Simulation summary

Task: estimate the LAK on r2SCAN geometries result for an O atom (bonded to 3 In and 1 Ga; 3.72 Å from the defect) at an O vacancy (charge +2; the missing O was bonded to 3 In and 1 Ga; nearest metals In at 2.3 Å, Ga at 2.4 Å, In at 2.6 Å, In at 2.8 Å and In at 3.8 Å) in amorphous In-Ga oxide (In:Ga = 1:1) (remark: such values missed their lab check; a learned potential made the glass).
Answer: quadrupole coupling C_Q of ¹⁷O 3.76 MHz

Q: What does ωB97M-V//ωB97X-D3(BJ) give for the prereaction complex for the ligand exchange ReCl5(g) + Al(CH3)3(g) → Re(CH3)Cl4(g) + Al(CH3)2Cl(g) (on the triplet surface) (remark: not checked against measurements; strong spin-orbit coupling is left out)?
A: The enthalpy at 298 K relative to the separated reactants is -34.9 kJ/mol.